DFT results

Q: What does LDA give for CrB-type yttrium monosilicide?
A: The mean density of states in a window of roughly ±0.2 eV centred on E_F is 0.554 states/eV per atom and the average v_F is 4.098 10⁵ m/s.